Computed values

Formula & Space group & Case & Functional & Remark & E$_{surf}$ [J/m^2] \\
\hline
(100) Ag$_3$Au$_4$Pd surface & I4/mmm & 6.1 Å slab & DFT (PBEsol) & - & 1.29 \\
(100) InV$_2$ surface & I4/mmm & 6.3 Å slab & HSE06 hybrid DFT & doubtful: it includes the strain energy of another functional's geometry & 2.18 \\
CrAs$_2$ (chromium diarsenide) & Cmc2$_1$ & (010) surface plane, 5.7 Å slab & DFT-LDA & doubtful: it includes the strain energy of another functional's geometry & 1.31 \\
(11$\bar{2}$0) AgBaPdZn surface & R3m & 4.5 Å slab & r²SCAN+D3(BJ)-ATM & - & 0.86 \\
(110) Pd$_2$RhV$_2$ surface & I4/mmm & 3.8 Å slab & PET-OMat-S (machine-learned potential) & - & 2.04 \\
(11$\bar{2}$0) LaNi$_4$Sn$_2$Y surface & P$\bar{6}$m2 & 10.9 Å slab & vdW-DF & doubtful: it includes the strain energy of another functional's geometry & 1.28 \\
(010) CrF$_4$Na$_2$ surface & P2$_1$/c & 9.4 Å slab & HSE06 hybrid DFT & - & 0.37 \\
(100) CaGaRh$_2$Si surface & P4/nmm & 6.2 Å slab & r2SCAN meta-GGA & - & 1.42 \\
La2AsSb & P4/mmm & (110) surface, 18.9 Å film & r²SCAN+D3(BJ)-ATM & - & 0.65 \\
VO$_2$ (vanadium(IV) oxide) & P$\bar{1}$ & (010) surface plane, 10.0 Å slab & DFT (PBEsol) & - & 0.52 \\
(110) Cu$_7$Rh$_3$ surface & C2/m & 14.1 Å slab & PET-OMat-S (machine-learned potential) & - & 1.86 \\
(010) double perovskite lanthanum zinc titanate surface & - & 5.6 Å slab & HSE06 hybrid DFT & - & 0.96 \\
(010) MnP$_2$Rb$_2$S$_6$ surface & P2$_1$/c & 18.3 Å slab & r2SCAN meta-GGA & - & 0.14 \\
(100) Au$_3$Ge$_2$ surface & P$\bar{1}$ & 19.5 Å slab & DFT (PBEsol) & - & 0.70 \\
(10$\bar{1}$0) BiCa surface & P6$_3$/mmc & 16.8 Å slab & r²SCAN+SOC & doubtful: it includes the strain energy of another functional's geometry & 0.56 \\
(11$\bar{2}$0) PdPt$_2$Te$_6$ surface & P$\bar{3}$1m & 10.5 Å slab & optB86b-vdW & doubtful: it includes the strain energy of another functional's geometry & 0.76 \\